When Cs2ZrAs2 [Ibam] is calculated with r2SCAN+rVV10, the electrons per atom (filled shells, Cs 5p) is 6.0, the band centre from the valence band top (filled shells, Cs 5p) is -9.45 eV, the electrons per atom (filled shells, Zr 4d) is 2.8, the electrons per atom (filled shells, As 4s) is 1.7, the band centre from the valence band top (filled shells, As 4s) is -9.76 eV and the electrons per atom (filled shells, As 4p) is 4.2.

When C5H7N3OS [P-1, #2] is calculated with r2SCAN+rVV10, the electrons per atom (filled shells, C 2p) is 2.5, the band centre from the valence band top (filled shells, C 2p) is -5.29 eV, the electrons per atom (filled shells, H 1s) is 0.6, the band centre from the valence band top (filled shells, H 1s) is -5.32 eV, the electrons per atom (filled shells, O 2p) is 4.7 and the band centre from the valence band top (filled shells, O 2p) is -3.41 eV.

We ran r2SCAN+rVV10 on PbCuInCl6 [P-31c] and found that its electrons per atom (filled shells, Pb 6s) is 1.9, its band centre from the valence band top (filled shells, Pb 6s) is -8.06 eV, its electrons per atom (filled shells, Pb 6p) is 1.2, its electrons per atom (filled shells, Cu 3d) is 9.8, its band centre from the valence band top (filled shells, Cu 3d) is -0.60 eV and its electrons per atom (filled shells, In 5s) is 0.8.

We ran r2SCAN+rVV10 on InGaS3 [Cmc21] and found that its electrons per atom (filled shells, S 3p) is 4.6 and its band centre from the valence band top (filled shells, S 3p) is -2.09 eV.

We ran r2SCAN meta-GGA on Sr2Au3ZnSn4 [P-4m2, #115] and found that its electrons per atom (filled shells, Sn 5p) is 3.3 and its band centre from the Fermi level (filled shells, Sn 5p) is -2.95 eV.

When CH7F5N6O2S [P-1, #2] is calculated with r2SCAN+rVV10, the electrons per atom (filled shells, C 2p) is 1.8, the band centre from the valence band top (filled shells, C 2p) is -6.05 eV, the electrons per atom (filled shells, H 1s) is 0.5, the band centre from the valence band top (filled shells, H 1s) is -7.31 eV, the electrons per atom (filled shells, O 2p) is 4.5 and the band centre from the valence band top (filled shells, O 2p) is -2.93 eV.

When Cu5MgCl12 [C2/m, #12] is calculated with r2SCAN+U+rVV10, the electrons per atom (filled shells, Cu 3d) is 9.3, the band centre from the valence band top (filled shells, Cu 3d) is -3.30 eV, the electrons per atom (filled shells, Cl 3p) is 5.5 and the band centre from the valence band top (filled shells, Cl 3p) is -2.11 eV.

We ran r2SCAN+U on Ba4La2Cu2O9 [P-4n2, #118] and found that its electrons per atom (filled shells, Ba 5p) is 5.9, its band centre from the valence band top (filled shells, Ba 5p) is -11.08 eV, its electrons per atom (filled shells, La 5d) is 1.3, its band centre from the valence band top (filled shells, La 5d) is -2.34 eV, its electrons per atom (filled shells, La 4f) is 0.2 and its band centre from the valence band top (filled shells, La 4f) is -1.40 eV.

We ran r2SCAN+U on Ca2BiCrO6 [P2_1/m, #11] and found that its electrons per atom (filled shells, Cr 3d) is 4.1, its band centre from the valence band top (filled shells, Cr 3d) is -2.07 eV, its electrons per atom (filled shells, Bi 6s) is 0.9, its band centre from the valence band top (filled shells, Bi 6s) is -9.90 eV, its electrons per atom (filled shells, Bi 6p) is 1.1 and its band centre from the valence band top (filled shells, Bi 6p) is -5.28 eV.

We ran r2SCAN+rVV10 on KLuGeS3 [P21/m] and found that its electrons per atom (filled shells, K 3p) is 6.0, its band centre from the valence band top (filled shells, K 3p) is -13.96 eV, its electrons per atom (filled shells, Lu 5d) is 1.9, its electrons per atom (filled shells, Lu 4f) is 14, its band centre from the valence band top (filled shells, Lu 4f) is -4.32 eV and its electrons per atom (filled shells, Ge 4s) is 1.6.

When Na4MgNp3N8 [R-3m, #166] is calculated with r2SCAN meta-GGA, the electrons per atom (filled shells, Np 6d) is 2.0, the band centre from the valence band top (filled shells, Np 6d) is -3.04 eV, the electrons per atom (filled shells, Np 5f) is 3.8, the band centre from the valence band top (filled shells, Np 5f) is -1.24 eV, the electrons per atom (filled shells, N 2p) is 3.9 and the band centre from the valence band top (filled shells, N 2p) is -2.13 eV.

When Mg4Zn3Ga4 [P2/m, #10] is calculated with r2SCAN meta-GGA, the electrons per atom (filled shells, Zn 3d) is 10, the band centre from the Fermi level (filled shells, Zn 3d) is -7.87 eV, the electrons per atom (filled shells, Ga 4s) is 1.4, the band centre from the Fermi level (filled shells, Ga 4s) is -6.71 eV, the electrons per atom (filled shells, Ga 4p) is 3.1 and the band centre from the Fermi level (filled shells, Ga 4p) is -3.45 eV.